Computed values

r2SCAN+rVV10 gives hexagonal Sr4Be6AlSi [P-6m2, no. 187] a density of 2.87 g cm⁻³, an energy relative to the most stable decomposition products of 380 meV/atom, a cohesive energy of the solid of 3.12 eV per atom and a total DOS at the Fermi energy of 0.40 per eV per atom.
r2SCAN predicts that monoclinic GaNbO4 [C2/m, no. 12] has a density of 5.04 g cm⁻³, an energy relative to the most stable decomposition products of -11 meV/atom and a cohesive energy of the solid of 6.00 eV per atom.
r2SCAN+rVV10 predicts that KTa3Te3 [P63/m] has a density of 8.22 g cm⁻³, an energy relative to the most stable decomposition products of 79 meV/atom, a cohesive energy of the solid of 5.24 eV per atom and a total DOS at the Fermi energy of 0.21 per eV per atom.
r2SCAN predicts that orthorhombic Zr2Si3 [Pmmn, no. 59] has a density of 5.17 g cm⁻³, an energy relative to the most stable decomposition products of 6 meV/atom, a cohesive energy of the solid of 5.86 eV per atom and a total DOS at the Fermi energy of 0.31 per eV per atom.
r2SCAN predicts that orthorhombic LaNb2B6 [Cmmm, no. 65] has a density of 6.17 g cm⁻³, an energy relative to the most stable decomposition products of 221 meV/atom, a cohesive energy of the solid of 6.48 eV per atom and a total DOS at the Fermi energy of 0.26 per eV per atom.
r2SCAN predicts that rhombohedral MgIn6Te7 [R-3, no. 148] has a density of 6.40 g cm⁻³, an energy relative to the most stable decomposition products of 97 meV/atom, a cohesive energy of the solid of 2.75 eV per atom and a total DOS at the Fermi energy of 0.40 per eV per atom.
r2SCAN predicts that orthorhombic Hg2Cd [Pnnm, no. 58] has a density of 11.73 g cm⁻³, a cohesive energy of the solid of 0.66 eV per atom and a total DOS at the Fermi energy of 0.256 per eV per atom.
r2SCAN predicts that trigonal PrNiSbO6 [P312, no. 149] has a density of 6.02 g cm⁻³ and an energy relative to the most stable decomposition products of 0 meV/atom.